{"formula": "4H-SiC", "case": "substitutional Mg on the Si site paired with the O interstitial, 4H polytype, charge -1, spin 1/2, on the quasi-cubic site of Si, about Cs symmetry, nucleus: Si with 1 O at 1.63 Å and 3 C at 1.84 to 1.85 Å, 2.63 Å from the atom with the most spin", "xc": "HSE", "remark": "the isotropic part lacks core polarization", "eigenvalue of A(²⁹Si) closest to zero [MHz]": -52.8, "median-magnitude eigenvalue of A(²⁹Si) [MHz]": -52.8, "largest-magnitude principal value of the ²⁹Si hyperfine tensor [MHz]": -65.4}